First-principles data

According to r²SCAN, Nb5Si3 (I4/mcm) has a vibrational Helmholtz energy A_vib at 50 K of 44 meV per atom, a vibrational Helmholtz energy A_vib at 100 K of 42 meV per atom, a vibrational Helmholtz energy A_vib at 200 K of 30 meV per atom, a vibrational Helmholtz energy A_vib at 298 K of 9 meV per atom, a vibrational Helmholtz energy A_vib at 600 K of -98 meV per atom and a vibrational Helmholtz energy A_vib at 1000 K of -299 meV per atom. At the r²SCAN+rVV10 level, cinnabar (HgS) (#154) shows a vibrational Helmholtz energy A_vib at 50 K of 27 meV per atom, a vibrational Helmholtz energy A_vib at 100 K of 19 meV per atom, a vibrational Helmholtz energy A_vib at 200 K of -9 meV per atom, a vibrational Helmholtz energy A_vib at 298 K of -48 meV per atom, a vibrational Helmholtz energy A_vib at 600 K of -208 meV per atom and a vibrational Helmholtz energy A_vib at 1000 K of -481 meV per atom. According to r²SCAN, Al5P3Se3 (#25) has a vibrational Helmholtz energy A_vib at 50 K of 49 meV per atom, a vibrational Helmholtz energy A_vib at 100 K of 46 meV per atom, a vibrational Helmholtz energy A_vib at 200 K of 33 meV per atom, a vibrational Helmholtz energy A_vib at 298 K of 11 meV per atom, a vibrational Helmholtz energy A_vib at 600 K of -95 meV per atom and a vibrational Helmholtz energy A_vib at 1000 K of -295 meV per atom. At the r²SCAN level, AgReO4 (I41/a) shows a vibrational Helmholtz energy A_vib at 50 K of 64 meV per atom, a vibrational Helmholtz energy A_vib at 100 K of 59 meV per atom, a vibrational Helmholtz energy A_vib at 200 K of 43 meV per atom, a vibrational Helmholtz energy A_vib at 298 K of 18 meV per atom, a vibrational Helmholtz energy A_vib at 600 K of -94 meV per atom and a vibrational Helmholtz energy A_vib at 1000 K of -297 meV per atom. According to r²SCAN, Rb2GeF6 (#164) has a vibrational Helmholtz energy A_vib at 50 K of 48 meV per atom, a vibrational Helmholtz energy A_vib at 100 K of 44 meV per atom, a vibrational Helmholtz energy A_vib at 200 K of 27 meV per atom, a vibrational Helmholtz energy A_vib at 298 K of 1 meV per atom, a vibrational Helmholtz energy A_vib at 600 K of -117 meV per atom and a vibrational Helmholtz energy A_vib at 1000 K of -331 meV per atom. According to r²SCAN+rVV10, Ag3Ho2CsTe5 (#63) has a vibrational Helmholtz energy A_vib at 50 K of 15 meV per atom, a vibrational Helmholtz energy A_vib at 100 K of 6 meV per atom, a vibrational Helmholtz energy A_vib at 200 K of -28 meV per atom, a vibrational Helmholtz energy A_vib at 298 K of -73 meV per atom, a vibrational Helmholtz energy A_vib at 600 K of -256 meV per atom and a vibrational Helmholtz energy A_vib at 1000 K of -559 meV per atom. At the r²SCAN level, WHfCaO6 (#163) shows a vibrational Helmholtz energy A_vib at 50 K of 67 meV per atom, a vibrational Helmholtz energy A_vib at 100 K of 66 meV per atom, a vibrational Helmholtz energy A_vib at 200 K of 55 meV per atom, a vibrational Helmholtz energy A_vib at 298 K of 38 meV per atom, a vibrational Helmholtz energy A_vib at 600 K of -51 meV per atom and a vibrational Helmholtz energy A_vib at 1000 K of -223 meV per atom. At the r²SCAN+U level, Mn3Zn2O8 (#186) shows a vibrational Helmholtz energy A_vib at 50 K of 75 meV per atom, a vibrational Helmholtz energy A_vib at 100 K of 74 meV per atom, a vibrational Helmholtz energy A_vib at 200 K of 68 meV per atom, a vibrational Helmholtz energy A_vib at 298 K of 55 meV per atom, a vibrational Helmholtz energy A_vib at 600 K of -18 meV per atom and a vibrational Helmholtz energy A_vib at 1000 K of -169 meV per atom. According to r²SCAN, Sc3GeN (#127) has a vibrational Helmholtz energy A_vib at 50 K of 46 meV per atom, a vibrational Helmholtz energy A_vib at 100 K of 44 meV per atom, a vibrational Helmholtz energy A_vib at 200 K of 31 meV per atom, a vibrational Helmholtz energy A_vib at 298 K of 9 meV per atom, a vibrational Helmholtz energy A_vib at 600 K of -100 meV per atom and a vibrational Helmholtz energy A_vib at 1000 K of -302 meV per atom. According to r²SCAN+rVV10, Sr2ZnAsP (Cmc21) has a vibrational Helmholtz energy A_vib at 50 K of 27 meV per atom, a vibrational Helmholtz energy A_vib at 100 K of 22 meV per atom, a vibrational Helmholtz energy A_vib at 200 K of 0.0 meV per atom, a vibrational Helmholtz energy A_vib at 298 K of -33 meV per atom, a vibrational Helmholtz energy A_vib at 600 K of -178 meV per atom and a vibrational Helmholtz energy A_vib at 1000 K of -430 meV per atom. At the r²SCAN level, Ga4CdAs4Se (#160) shows a vibrational Helmholtz energy A_vib at 50 K of 30 meV per atom, a vibrational Helmholtz energy A_vib at 100 K of 26 meV per atom, a vibrational Helmholtz energy A_vib at 200 K of 6 meV per atom, a vibrational Helmholtz energy A_vib at 298 K of -25 meV per atom, a vibrational Helmholtz energy A_vib at 600 K of -163 meV per atom and a vibrational Helmholtz energy A_vib at 1000 K of -405 meV per atom. According to r²SCAN, GeSi (#51) has a vibrational Helmholtz energy A_vib at 50 K of 49 meV per atom, a vibrational Helmholtz energy A_vib at 100 K of 46 meV per atom, a vibrational Helmholtz energy A_vib at 200 K of 34 meV per atom, a vibrational Helmholtz energy A_vib at 298 K of 13 meV per atom, a vibrational Helmholtz energy A_vib at 600 K of -92 meV per atom and a vibrational Helmholtz energy A_vib at 1000 K of -289 meV per atom. At the r²SCAN+rVV10 level, GaBa2LiS4 (#11) shows a vibrational Helmholtz energy A_vib at 50 K of 35 meV per atom, a vibrational Helmholtz energy A_vib at 100 K of 30 meV per atom, a vibrational Helmholtz energy A_vib at 200 K of 11 meV per atom, a vibrational Helmholtz energy A_vib at 298 K of -18 meV per atom, a vibrational Helmholtz energy A_vib at 600 K of -151 meV per atom and a vibrational Helmholtz energy A_vib at 1000 K of -385 meV per atom. According to r²SCAN, CaMg6ZnO8 (P4/mmm) has a vibrational Helmholtz energy A_vib at 50 K of 66 meV per atom, a vibrational Helmholtz energy A_vib at 100 K of 66 meV per atom, a vibrational Helmholtz energy A_vib at 200 K of 59 meV per atom, a vibrational Helmholtz energy A_vib at 298 K of 46 meV per atom, a vibrational Helmholtz energy A_vib at 600 K of -32 meV per atom and a vibrational Helmholtz energy A_vib at 1000 K of -190 meV per atom. At the r²SCAN level, Pd3NdS4 (#223) shows a vibrational Helmholtz energy A_vib at 50 K of 36 meV per atom, a vibrational Helmholtz energy A_vib at 100 K of 32 meV per atom, a vibrational Helmholtz energy A_vib at 200 K of 14 meV per atom, a vibrational Helmholtz energy A_vib at 298 K of -14 meV per atom, a vibrational Helmholtz energy A_vib at 600 K of -142 meV per atom and a vibrational Helmholtz energy A_vib at 1000 K of -371 meV per atom. At the r²SCAN level, AgMnSnS4 (Imma) shows a vibrational Helmholtz energy A_vib at 50 K of 36 meV per atom, a vibrational Helmholtz energy A_vib at 100 K of 32 meV per atom, a vibrational Helmholtz energy A_vib at 200 K of 14 meV per atom, a vibrational Helmholtz energy A_vib at 298 K of -14 meV per atom, a vibrational Helmholtz energy A_vib at 600 K of -141 meV per atom and a vibrational Helmholtz energy A_vib at 1000 K of -369 meV per atom. At the r²SCAN level, RbMgCO3F (#189) shows a vibrational Helmholtz energy A_vib at 50 K of 84 meV per atom, a vibrational Helmholtz energy A_vib at 100 K of 81 meV per atom, a vibrational Helmholtz energy A_vib at 200 K of 69 meV per atom, a vibrational Helmholtz energy A_vib at 298 K of 49 meV per atom, a vibrational Helmholtz energy A_vib at 600 K of -46 meV per atom and a vibrational Helmholtz energy A_vib at 1000 K of -224 meV per atom. At the r²SCAN+rVV10 level, As2OS2 (#1) shows a vibrational Helmholtz energy A_vib at 50 K of 45 meV per atom, a vibrational Helmholtz energy A_vib at 100 K of 41 meV per atom, a vibrational Helmholtz energy A_vib at 200 K of 24 meV per atom, a vibrational Helmholtz energy A_vib at 298 K of -2 meV per atom, a vibrational Helmholtz energy A_vib at 600 K of -123 meV per atom and a vibrational Helmholtz energy A_vib at 1000 K of -341 meV per atom. At the r²SCAN level, GaScZnO4 (#160) shows a vibrational Helmholtz energy A_vib at 50 K of 67 meV per atom, a vibrational Helmholtz energy A_vib at 100 K of 66 meV per atom, a vibrational Helmholtz energy A_vib at 200 K of 58 meV per atom, a vibrational Helmholtz energy A_vib at 298 K of 42 meV per atom, a vibrational Helmholtz energy A_vib at 600 K of -40 meV per atom and a vibrational Helmholtz energy A_vib at 1000 K of -205 meV per atom. At the r²SCAN+rVV10 level, LiMnO4·3H2O (#186) shows a vibrational Helmholtz energy A_vib at 50 K of 170 meV per atom, a vibrational Helmholtz energy A_vib at 100 K of 168 meV per atom, a vibrational Helmholtz energy A_vib at 200 K of 161 meV per atom, a vibrational Helmholtz energy A_vib at 298 K of 148 meV per atom, a vibrational Helmholtz energy A_vib at 600 K of 80 meV per atom and a vibrational Helmholtz energy A_vib at 1000 K of -54 meV per atom. According to r²SCAN, Mg17Ba2 (#166) has a vibrational Helmholtz energy A_vib at 50 K of 30 meV per atom, a vibrational Helmholtz energy A_vib at 100 K of 26 meV per atom, a vibrational Helmholtz energy A_vib at 200 K of 7 meV per atom, a vibrational Helmholtz energy A_vib at 298 K of -22 meV per atom, a vibrational Helmholtz energy A_vib at 600 K of -157 meV per atom and a vibrational Helmholtz energy A_vib at 1000 K of -395 meV per atom. According to r²SCAN+rVV10, CaSrBa2Te4 (#10) has a vibrational Helmholtz energy A_vib at 50 K of 16 meV per atom, a vibrational Helmholtz energy A_vib at 100 K of 9 meV per atom, a vibrational Helmholtz energy A_vib at 200 K of -22 meV per atom, a vibrational Helmholtz energy A_vib at 298 K of -65 meV per atom, a vibrational Helmholtz energy A_vib at 600 K of -239 meV per atom and a vibrational Helmholtz energy A_vib at 1000 K of -532 meV per atom. According to r²SCAN, Mg12Nd (#139) has a vibrational Helmholtz energy A_vib at 50 K of 33 meV per atom, a vibrational Helmholtz energy A_vib at 100 K of 30 meV per atom, a vibrational Helmholtz energy A_vib at 200 K of 12 meV per atom, a vibrational Helmholtz energy A_vib at 298 K of -16 meV per atom, a vibrational Helmholtz energy A_vib at 600 K of -144 meV per atom and a vibrational Helmholtz energy A_vib at 1000 K of -374 meV per atom. At the r²SCAN level, MgRb3H5 (#140) shows a vibrational Helmholtz energy A_vib at 50 K of 81 meV per atom, a vibrational Helmholtz energy A_vib at 100 K of 77 meV per atom, a vibrational Helmholtz energy A_vib at 200 K of 60 meV per atom, a vibrational Helmholtz energy A_vib at 298 K of 36 meV per atom, a vibrational Helmholtz energy A_vib at 600 K of -69 meV per atom and a vibrational Helmholtz energy A_vib at 1000 K of -262 meV per atom. According to r²SCAN, SrSnSiO5 (C2/c) has a vibrational Helmholtz energy A_vib at 50 K of 77 meV per atom, a vibrational Helmholtz energy A_vib at 100 K of 75 meV per atom, a vibrational Helmholtz energy A_vib at 200 K of 66 meV per atom, a vibrational Helmholtz energy A_vib at 298 K of 51 meV per atom, a vibrational Helmholtz energy A_vib at 600 K of -31 meV per atom and a vibrational Helmholtz energy A_vib at 1000 K of -194 meV per atom. According to r²SCAN+rVV10, InAsS3 (#62) has a vibrational Helmholtz energy A_vib at 50 K of 35 meV per atom, a vibrational Helmholtz energy A_vib at 100 K of 31 meV per atom, a vibrational Helmholtz energy A_vib at 200 K of 13 meV per atom, a vibrational Helmholtz energy A_vib at 298 K of -16 meV per atom, a vibrational Helmholtz energy A_vib at 600 K of -145 meV per atom and a vibrational Helmholtz energy A_vib at 1000 K of -376 meV per atom. According to r²SCAN, TiP2 (Pnma) has a vibrational Helmholtz energy A_vib at 50 K of 52 meV per atom, a vibrational Helmholtz energy A_vib at 100 K of 51 meV per atom, a vibrational Helmholtz energy A_vib at 200 K of 43 meV per atom, a vibrational Helmholtz energy A_vib at 298 K of 26 meV per atom, a vibrational Helmholtz energy A_vib at 600 K of -65 meV per atom and a vibrational Helmholtz energy A_vib at 1000 K of -244 meV per atom. According to r²SCAN, Heusler AlZrCu2 has a vibrational Helmholtz energy A_vib at 50 K of 32 meV per atom, a vibrational Helmholtz energy A_vib at 100 K of 28 meV per atom, a vibrational Helmholtz energy A_vib at 200 K of 10 meV per atom, a vibrational Helmholtz energy A_vib at 298 K of -19 meV per atom, a vibrational Helmholtz energy A_vib at 600 K of -151 meV per atom and a vibrational Helmholtz energy A_vib at 1000 K of -385 meV per atom. At the r²SCAN level, SrB4S7 (Pmn21) shows a vibrational Helmholtz energy A_vib at 50 K of 71 meV per atom, a vibrational Helmholtz energy A_vib at 100 K of 70 meV per atom, a vibrational Helmholtz energy A_vib at 200 K of 61 meV per atom, a vibrational Helmholtz energy A_vib at 298 K of 45 meV per atom, a vibrational Helmholtz energy A_vib at 600 K of -38 meV per atom and a vibrational Helmholtz energy A_vib at 1000 K of -203 meV per atom. According to r²SCAN, tetragonal YSi2 has a vibrational Helmholtz energy A_vib at 50 K of 39 meV per atom, a vibrational Helmholtz energy A_vib at 100 K of 36 meV per atom, a vibrational Helmholtz energy A_vib at 200 K of 21 meV per atom, a vibrational Helmholtz energy A_vib at 298 K of -5 meV per atom, a vibrational Helmholtz energy A_vib at 600 K of -124 meV per atom and a vibrational Helmholtz energy A_vib at 1000 K of -342 meV per atom. According to r²SCAN, CrPt3O8 (#186) has a vibrational Helmholtz energy A_vib at 50 K of 76 meV per atom, a vibrational Helmholtz energy A_vib at 100 K of 75 meV per atom, a vibrational Helmholtz energy A_vib at 200 K of 68 meV per atom, a vibrational Helmholtz energy A_vib at 298 K of 55 meV per atom, a vibrational Helmholtz energy A_vib at 600 K of -19 meV per atom and a vibrational Helmholtz energy A_vib at 1000 K of -172 meV per atom. At the r²SCAN+rVV10 level, PtCdCl6 (#163) shows a vibrational Helmholtz energy A_vib at 50 K of 33 meV per atom, a vibrational Helmholtz energy A_vib at 100 K of 29 meV per atom, a vibrational Helmholtz energy A_vib at 200 K of 9 meV per atom, a vibrational Helmholtz energy A_vib at 298 K of -22 meV per atom, a vibrational Helmholtz energy A_vib at 600 K of -158 meV per atom and a vibrational Helmholtz energy A_vib at 1000 K of -396 meV per atom.